Formula; Symmetry; Method; Energy relative to competing phases [meV atom⁻¹]
tetragonal ZnGa2SiN4; No. 121; r2SCAN; 11